First-principles data

crystal, space group, system, theory, remark, "log10 of the N tracer diffusion coefficient (or its upper bound) at 1200 K with 2% N vacancies, from MD with a universal interatomic potential [cm²/s]"
WPN₃, "C2/c, no. 15", "element: N, temperature: 1200, vacancies: 2", "PET-MAD, by classical dynamics", an upper limit, -8.04